Computed values

r²SCAN+rVV10 gives Rb2CuInCl6 (space group Fm-3m) a Bader partial charge averaged over Rb sites of 0.88 e, a Bader partial charge averaged over Cu sites of 0.78 e, a Bader partial charge averaged over In sites of 1.67 e and a Bader partial charge averaged over Cl sites of -0.70 e.
r²SCAN gives SrMgIrZn2 (space group P4/mmm) a Bader partial charge averaged over Sr sites of 1.40 e, a Bader partial charge averaged over Mg sites of 1.31 e, a Bader partial charge averaged over Ir sites of -2.52 e and a Bader partial charge averaged over Zn sites of -0.10 e.
r²SCAN+rVV10 gives C16H12BF4FeNO2 (space group P-1) a Bader partial charge averaged over F sites of -0.87 e.
r²SCAN predicts that LaAu2InAl (space group P4/nmm) has a Bader partial charge averaged over La sites of 1.64 e, a Bader partial charge averaged over Au sites of -1.78 e, a Bader partial charge averaged over In sites of 0.24 e and a Bader partial charge averaged over Al sites of 1.68 e.
r²SCAN+U predicts that V2O3F3 (space group P1, triclinic) has a Bader partial charge averaged over V sites of 2.35 e, a Bader partial charge averaged over O sites of -0.87 e and a Bader partial charge averaged over F sites of -0.70 e.
r²SCAN predicts that Tl3Mn2CrS6 (space group C2/m) has a Bader partial charge averaged over Tl sites of 0.57 e, a Bader partial charge averaged over Mn sites of 1.34 e, a Bader partial charge averaged over Cr sites of 1.41 e and a Bader partial charge averaged over S sites of -0.97 e.
r²SCAN+U gives CaW(PO4)2 (space group C2/m) a Bader partial charge averaged over Ca sites of 1.70 e, a Bader partial charge averaged over W sites of 2.63 e, a Bader partial charge averaged over P sites of 3.88 e and a Bader partial charge averaged over O sites of -1.51 e.
r²SCAN+rVV10 gives Cs5S3 (space group I4/m, tetragonal) a Bader partial charge averaged over Cs sites of 0.75 e and a Bader partial charge averaged over S sites of -1.25 e.
r²SCAN gives Ta4Nb3W2 (space group C2/m, monoclinic) a Bader partial charge averaged over Ta sites of 0.08 e, a Bader partial charge averaged over Nb sites of 0.33 e and a Bader partial charge averaged over W sites of -0.66 e.
r²SCAN predicts that Ti3VIn2 (space group P-3m1, trigonal) has a Bader partial charge averaged over Ti sites of 0.91 e, a Bader partial charge averaged over V sites of -0.04 e and a Bader partial charge averaged over In sites of -1.35 e.
r²SCAN+U gives NdMnO3 (space group Pnma, orthorhombic) a Bader partial charge averaged over Nd sites of 2.21 e, a Bader partial charge averaged over Mn sites of 1.79 e and a Bader partial charge averaged over O sites of -1.34 e.
r²SCAN predicts that low cordierite Mg2Al4Si5O18 has a Bader partial charge averaged over Mg sites of 1.78 e, a Bader partial charge averaged over Al sites of 2.58 e, a Bader partial charge averaged over Si sites of 3.35 e and a Bader partial charge averaged over O sites of -1.70 e.